Computed values

Compound & Symmetry & Case & Functional & Remark & Result & experiment \\
\hline
amorphous InGaZnO4 (cooled at 270 K/ps) & - & In atom (bonded to 5 O; 2.63 Å from the defect) at an O vacancy (charge +2; the missing O was bonded to 2 In and 1 Ga; nearest metals Ga at 1.9 Å, In at 2.4 Å, In at 2.6 Å, Ga at 3.5 Å and Ga at 3.5 Å) & r²SCAN & such values missed their lab check, which had only other elements; a learned potential made the glass & ¹¹⁵In NQCC (C_Q) 186 MHz; EFG tensor asymmetry 0.18 & - \\
lone Ru atom adsorbed on Ir(111) with both in-plane lattice constants expanded by 3% & - & - & r2SCAN+rVV10 & not checked against measurements; functionals disagree on its spin & E$_a$ for hopping along the fast-diffusion direction 0.411 eV & - \\
amorphous In-Ga oxide (In:Ga = 3:1) & - & In atom (neighbours O at 2.07, 2.07, 2.16, 2.29 and 2.29 Å; nearest metal Ga at 3.01 Å; 2.13 Å from the defect) at an O vacancy (charge +1; the missing O was bonded to 2 In and 1 Ga; nearest metals Ga at 1.8 Å, In at 2.1 Å, In at 2.7 Å, In at 2.9 Å and In at 3.7 Å) & LAK on r2SCAN geometries & not checked against measurements; a learned potential made the glass; the isotropic part lacks core polarization; this form is never the stable one in HSE06 & isotropic hyperfine interaction with the indium-115 nucleus 257 MHz; smallest-magnitude principal value of the ¹¹⁵In hyperfine tensor 228 MHz; A$_{mid}$(¹¹⁵In) (hyperfine principal value of intermediate magnitude) 232 MHz; ¹¹⁵In hyperfine coupling tensor principal component (largest in magnitude) 311 MHz & - \\
bare Mo(110) & - & reaction MoO2Cl2 → MoO2Cl* + Cl* at a full inhibitor layer of methanethiol (bound by MeSH → CH3S* + ½ H2; 7.8 per nm²), less one molecule per cell,, 1.54 nm² cell, gas at 10 Pa & transition-state theory on optB88-vdW//r2SCAN+rVV10 & not checked against measurements; a product has no bond to the surface, and might desorb; its electronic state is in doubt; the product can fall back, so it assumes a further step that takes 1 s; with estimated vibrations & log10 of the net rate per site in s⁻¹ at 250 °C, ignoring competing reactions -15.9; log10 of the net rate per site in s⁻¹ at 400 °C, ignoring competing reactions -12.3; log10 of the net rate per site in s⁻¹ at 550 °C, ignoring competing reactions -11.4 & - \\
amorphous Si3N4 with 4.3 NH2 and 4.3 NH per nm² & - & inhibitor layer of pivalic acid (bound by tBuCOOH + NH2* → C5H9O2* + NH3), 1.16 nm² cell & optB88-vdW//r2SCAN+rVV10 & r2SCAN+rVV10 missed its lab check on layers' densities and losses; one patch of a glass that a learned potential made; the slab has a lower form & saturation density of molecules, until sites are exhausted or further molecules bind over 0.6 eV more weakly than the first 3.4 molecules per nm² & - \\
gas-phase reaction Zn(iPr)2 → ZnH(iPr) + propene & - & - & r2SCAN-D4//PBE0-D3(BJ) & not checked against measurements & enthalpy of reaction at 298 K 85.7 kJ mol⁻¹ & - \\
reaction Cu(dmap)* → Cu(CH3N(CH3)CH2C(CH3)O)* + H* on Al-terminated θ-CuAl2(001) & - & dmap: 1-dimethylamino-2-propoxide & RPBE//rev-vdW-DF2 & this method puts whole depositions too far uphill & energy change of the surface reaction, each species adsorbed on its own 0.61 eV & - \\
non-crystalline In-Zn oxide of metal composition In:Zn = 1:3 & - & In atom (bonded to 4 O; to 5 O without the defect; 2.62 Å from the defect) at an O vacancy (charge +2; the missing O was bonded to 1 In and 3 Zn; nearest metals Zn at 1.9 Å, In at 2.6 Å, Zn at 2.7 Å, Zn at 2.7 Å and Zn at 3.1 Å) & r²SCAN & such values missed their lab check, which had only other elements; a learned potential made the glass & ¹¹⁵In NQCC (C_Q) 250 MHz; EFG tensor asymmetry 0.78 & - \\
bare Mo(110) vs. the (0001) face of β-Si$_3$N$_4$ with 6.0 OH and 6.0 NH per nm² & - & initial uptake of bis(tert-butylimido)bis(dimethylamido)molybdenum with no inhibitor, 10 Pa precursor partial pressure & transition-state theory on rev-vdW-DF2//r2SCAN+rVV10 (no better than guessing on published processes) & this method missed its lab check on sticking probabilities; first steps on ideal surfaces, not a film's selectivity; the slab has a lower form; this approach missed its lab check on selectivity; uptake on Mo(110) may be too high & log10 of the uptake rate ratio, Mo(110) versus hydroxyl-terminated Si$_3$N$_4$, 150 °C 0.0; log10 of the uptake rate ratio, Mo(110) versus hydroxyl-terminated Si$_3$N$_4$, 250 °C 0.9; log10 of the uptake rate ratio, Mo(110) versus hydroxyl-terminated Si$_3$N$_4$, 350 °C 2.1 & - \\
near-interface Si dangling bond (back bonds: 2 Si, 1 O) in HfO$_2$ on Si(001) & - & top interface HfO$_2$/Si(001), no. 1, 0.5 Å on the Si side & HISS & one site in one model; the same calculation in HSE06 failed its lab check & effective Hubbard correlation energy U of the defect at charge 0 0.94 eV & - \\
gas-phase reaction TaCl4(OSiH3) → TaCl4 + OSiH3 & - & - & ωB97M(2)//PBE0-D3(BJ) & not checked against measurements & BDE at 298 K 456.6 kJ mol⁻¹ & - \\
silicon dangling bond back-bonded to three oxygen atoms near the interface of SiO$_2$ with Si$_{0.75}$Ge$_{0.25}$(110) coherently strained to Si & - & 4.3 Å into the amorphous SiO2 from interface 2, total charge 0, reaction: Si• + NH3 → Si-NH2 + H & r²SCAN & one path at one site in one model; the bonds that change differ from those named; an end point may not be fully relaxed; the products have a lower arrangement; only H's modes are counted; not checked against measurements & ΔE$_{ZPE}$‡ (forward, H) -0.261 eV; forward-barrier shift from zero-point motion with deuterium -0.184 eV; ZPVE correction to the reverse reaction barrier with H 0.026 eV; ΔZPE of the reverse barrier with deuterium 0.018 eV; zero-point vibrational energy (ZPVE) correction to the energy of reaction, with H -0.286 eV; ZPE(final state) − ZPE(initial state), D isotope -0.202 eV & - \\
adsorbate-free GaN(10$\bar{1}$0) & - & etch step COF2(g) → COF (on 1 Ga and 1 N) + F (on 1 Ga) (COF2 breaking its C-F bond), computational cell spanning 0.99 nm² in the surface plane & r2SCAN+rVV10 & - & energy of the highest occupied state of the initial slab, referenced to vacuum -5.88 eV; E$_{LUMO}$ − E$_{vac}$ of the slab before reaction -3.96 eV; outward supercell dipole with surface-bound products minus that of the starting surface -0.38 e Å & - \\
MoP & P-6m2 & free-standing 0.63 nm diameter [10-10] nanowire, 12 atoms per repeat, as Mo6P6 & r²SCAN & - & proportion of bulk bonds up to 2.94 Å long missing from the unrelaxed as-cut structure 39 %; fraction of atoms with CN < CN_bulk in the ideal bulk-truncated structure 92 % & - \\
amorphous In-Zn oxide (In:Zn = 1:1) & - & O atom (neighbours Zn at 1.87 Å (which has 4 O), In at 2.08 Å (6 O), In at 2.20 Å (6 O); 2.63 Å from the defect) at an O vacancy (charge +1; the missing O was bonded to 1 In and 3 Zn; nearest metals In at 1.8 Å, Zn at 1.9 Å, Zn at 2.2 Å, Zn at 2.6 Å and Zn at 3.3 Å) & HSE06 on r2SCAN geometries & a learned potential made the glass; it may ionize in a larger cell; this form is never the stable one in HSE06 & l = 0 component of the spin population in the atom's PAW augmentation sphere 0.006 electrons; atomic p spin population (PAW sphere) 0.053 electrons & - \\
clean (100) surface of TiN & - & reaction GaMe3 → C3H8Ga* + H* (by C-H scission, with the H going to the surface's N; GaMe3 = trimethylgallium), 1.16 nm² supercell, gas pressure 10 Pa & transition-state theory on optB88-vdW//r2SCAN+rVV10 & r2SCAN+rVV10 missed its lab check on sticking probabilities; the product can fall back, so it assumes a further step that takes 1 s; with estimated vibrations & log10 of the net rate per site in s⁻¹ at 150 °C, ignoring competing reactions -14.9; log10 of the net rate per site in s⁻¹ at 250 °C, ignoring competing reactions -14.6; log10 of the net rate per site in s⁻¹ at 350 °C, ignoring competing reactions -14.7; log10 of the net rate per site in s⁻¹ at 450 °C, ignoring competing reactions -14.7 & - \\
zinc blende ZnSe & - & P on the Se site ($\mathrm{P_{Se}}$) & HSE06 & the host's gap may be too narrow; not checked against measurements & acceptor ionization energy (0/-) 0.42 eV; (0/-) level's depth below the conduction band minimum 2.00 eV & ZnSe (F-43m): defect level above the valence band = 700 meV, or 0.7 eV (for P, acceptor), defect level above the valence band = 500 meV (for P, acceptor, deeper of two listed levels) \\
gaseous MoCl5(NHMe2) & - & name: pentachloro(dimethylamine)molybdenum & r2SCAN-D4//ωB97X-D3(BJ) & not checked against measurements; a ground state's spin is unsure & adiabatic ionization potential 8.24 eV & - \\
dissociation step *CCNC → *C2 + *CN on the (110) facet of CoAl terminated by both Al and Co & - & - & optB88-vdW//rev-vdW-DF2 & not checked against measurements; the program warned about an electronic state & energy change of the surface reaction, each species adsorbed on its own -0.67 eV & - \\
pair of neutral Si and Au atoms in vacuum & - & lowest electronic state found, unrestricted calculation & scalar-relativistic r2SCAN & - & ⟨S²⟩ at 0.25 Å 0.76; ⟨S²⟩ at 0.3 Å 0.75; ⟨S²⟩ at 0.35 Å 0.76; ⟨S²⟩ at 0.4 Å 0.76; ⟨S²⟩ at 0.45 Å 0.76; ⟨S²⟩ at 0.5 Å 0.76 & - \\
S diffusion toward the bulk at the Al-terminated RuAl(100) surface & - & S coverage 1.4 × 10¹⁴ cm⁻², on-surface → subsurface (to 2.15 Å depth), lowest-energy site for each & rev-vdW-DF2 & not checked against measurements; the saddle leads to a state with a displaced host atom & zero-point-exclusive overall barrier height 4.87 eV; zero-point energy correction to the barrier 0.02 eV; frequency factor at 300 °C 5e+11 s⁻¹ & - \\
dimerized (100) face of Si$_{0.5}$Ge$_{0.5}$ (2×1 reconstruction, every dimer atom singly H-terminated) & - & reaction AsH3 → AsH2* + H* (opening one of the surface's Si-Ge bonds), 1.22 nm² supercell, gas pressure 10 Pa & transition-state theory on ωB97M-V//r2SCAN+rVV10 & r2SCAN+rVV10 missed its lab check on sticking probabilities; one random arrangement of the alloy & log10 of the net rate per site in s⁻¹ at 150 °C, ignoring competing reactions -20.2; log10 of the net rate per site in s⁻¹ at 250 °C, ignoring competing reactions -16.1; log10 of the net rate per site in s⁻¹ at 350 °C, ignoring competing reactions -13.3; log10 of the net rate per site in s⁻¹ at 450 °C, ignoring competing reactions -11.3 & - \\
wurtzite Al0.75Sc0.25N with Ca on 8.33% of the cation sites and Zr on 8.33% of the cation sites & - & stress-free, one quasi-random Al28Sc12Zr4Ca4N48 cell & r²SCAN & the same calculation in r2SCAN+rVV10 missed its lab check & high-frequency dielectric constant perpendicular to the c axis 5.19; ε$_∞$ parallel to c 5.43 & - \\
an isolated pair of neutral Se and Br atoms & - & lowest electronic state found, classical scattering by the repulsive part of the potential, by centre-of-mass energy & scalar-relativistic LDA & not checked against measurements & momentum-transfer cross section at 100 eV 4.30 Å²; momentum-transfer cross section at 300 eV 2.63 Å²; momentum-transfer cross section at 1000 eV 1.43 Å²; momentum-transfer cross section at 3000 eV 0.748 Å² & - \\
reaction SiCl$_2$(NCO)(g) → SiCl$_2$(g) + NCO(g) & - & - & ωB97M-V//ωB97X-D3(BJ) & not checked against measurements & BDE(0 K) 2.98 eV & - \\
gaseous OsF3⁻ & - & quintet, anion of: osmium trifluoride & PBE0-D3(BJ)//ωB97X-D3(BJ) & - & electronic energy of the S = 1 state relative to the S = 2 state 0.30 eV & - \\
the aqueous cleavage of the Ta-N bond of TaO(OH)2-NHTaO(OH)2 (a cluster model of the oxidised surface of a nitride of Ta) by H2O2 (keeping its O-O bond) & - & 3 further explicit waters, etchant at 1 mol/L, a path on which the metal first binds the new group & PBE0-D3(BJ)/SMD//B3LYP-D4 & this method missed its lab check; the change with temperature is unreliable; rough, as its top isn't a saddle; the metal has fewer neighbors than in many solids, so may react far more easily than its film; the metal may hold too few waters; ωB97M-V's barriers on metals are below measured ones; forms with a further bridge, which can be much lower, were left out & log10 of the pseudo-first-order Eyring rate constant per bond in s⁻¹ at 80 °C and 1 mol/L etchant 9.0 & - \\
N DB with two Ga back bonds and one Al back bond near the Si$_3$N$_4$/Al$_{0.25}$Ga$_{0.75}$N interfaces on the polar faces & - & 1.0 Å inside Al$_{0.25}$Ga$_{0.75}$N from interface 2, Si$_3$N$_4$/Al$_{0.25}$Ga$_{0.75}$N on the (000$\bar{1}$) N face & HISS & one site in one model; a metastable level in HSE06; the defect moves or rebonds away from this site; a nearby site is lower; a lower state of another sort isn't counted; the same calculation in HSE06 failed its lab check on Si and SiC & E$_t$ − E$_v$ (+1/0), Al$_{0.25}$Ga$_{0.75}$N 2.33 eV; E$_t$ − E$_v$ (0/-1), Al$_{0.25}$Ga$_{0.75}$N 1.55 eV & - \\
wurtzite AlN with Mg on 8.33% of the cation sites and Sn on 8.33% of the cation sites & - & stress-free, one quasi-random Al40Mg4Sn4N48 cell & r2SCAN+rVV10 & - & effective number of nearest neighbors of N 3.9; mean interatomic distance from N to its bonded neighbors 1.913 Å & - \\
CaSi$_2$ & R$\bar{3}$m & Ca interstitial ($\mathrm{Ca_{i}}$) & r²SCAN & this method missed its lab check on diffusion in compounds; a lower path may exist & migration energy E$_m$ (∥ c) 3.04 eV; activation energy for diffusion along c (formation + migration), stoichiometric crystal at 300 °C 7.00 eV & - \\
one gallium atom on free-standing graphene with a single carbon vacancy whose 3 rim atoms are replaced by nitrogen & - & in its adsorbed configuration & r2SCAN+rVV10 & this method missed its lab check & d$_⊥$ from the sheet mid-plane 1.58 Å & - \\
surface reaction CH$_3$C(CH)O_ads → CH$_3$CCH_ads + O_ads on RhAl(110), Al/Rh termination & - & - & RPBE//rev-vdW-DF2 & not checked against measurements & energy change of the surface reaction, each species adsorbed on its own -0.46 eV & - \\